antipolar orthorhombic (Pbca) HfO2 with Be on 3.12% of the cation sites and compensating vacancies on 1.56% of the O sites, clamped to the polar phase's (111) plane at 0% biaxial strain, in its own lowest orientation, one quasi-random Hf31BeO63 cell by r²SCAN+rVV10 → effective coordination number of Be 3.0, mean bond length of Be 1.574 Å, effective coordination number of Hf 6.7, mean bond length of Hf 2.131 Å, effective coordination number of O 3.3, mean bond length of O 2.105 Å